Computed values

* BaPt3Al2 (P6/mmm, no. 191): r2SCAN meta-GGA 5p-projected electron count per Ba site in the occupied bands 5.9, mean energy of the filled barium 5p states measured from the Fermi level -13.46 eV, 5d-projected electron count per Pt site in the occupied bands 9.1, mean energy of the filled platinum 5d states measured from the Fermi level -3.75 eV, 3p-projected electron count per Al site in the occupied bands 2.3, mean energy of the filled aluminum 3p states measured from the Fermi level -3.97 eV